[PBE0-D3(BJ)//ωB97X-D3(BJ)] the gas-phase dissociative ionization e⁻ + PhNMe2 → Ph + NMe2⁺ (rearranged) + 2 e⁻, parent molecule: N,N-dimethylaniline: thermochemical threshold energy at 0 K = 9.80 eV